Q: What does r2SCAN on r2SCAN+rVV10 geometries give for intact adsorbed Si(OEt)4 on hydroxylated (-111) surface of monoclinic ZrO2 with 4.5 bridging OH groups per nm² (areal coverage of 0.75 per square nanometer) (remark: a bond of the surface opens)?
A: The E_vac(with adsorbate) − E_vac(without adsorbate) is -0.76 eV.

Task: estimate the r2SCAN+rVV10//rev-vdW-DF2 result for the splitting of surface-bound SiF2I2 into surface-bound SiFI2 and one fluorine adatom on the nickel/silicon-terminated (010) face of NiSi (b the shortest axis, c the longest) (remark: the same calculation in rev-vdW-DF2 missed its lab check; the path may rise further; only an estimate, as no saddle converged).
Answer: activation energy from the adsorbed reactant 0.13 eV and transition-state energy referenced to the vapor-phase reactant -0.54 eV

Task: estimate the rev-vdW-DF2 result for the Ru_4 cluster on fluorinated α-Al2O3(0001) (15.3 bridging F/nm²) (best structure from the search, no reaction with the substrate) (remark: the same calculation in r2SCAN+rVV10 missed its lab check).
Answer: energy per atom to break the cluster up completely into isolated adatoms on the surface 3.21 eV, binding energy of one atom to the rest of the adsorbed cluster, relative to an isolated adatom (positive if bound) 4.93 eV, energy per atom relative to the bulk metal 3.83 eV, per-atom atomisation energy of the adsorbed cluster into gas-phase atoms, leaving the clean slab 3.33 eV and fragmentation energy into adsorbed clusters of 2 and 2 atoms 4.97 eV

Q: What does LAK on r2SCAN geometries give for an O atom (bonded to 3 Ga; 2.45 Å from the defect) at an O vacancy with two H 4.2 and 7.2 Å away (charge +2; as one H on metal and a hydroxyl; the missing O was bonded to 3 Ga; the metals nearest to the vacant site are Ga at 1.9 Å, Ga at 2.2 Å, Ga at 2.3 Å, Ga at 3.0 Å and Ga at 3.0 Å) in amorphous In-Ga mixed oxide with a molar In-to-Ga ratio of 1:5 (remark: such values missed their lab check; a learned potential made the glass)?
A: The NQCC C_Q for ¹⁷O is 4.34 MHz.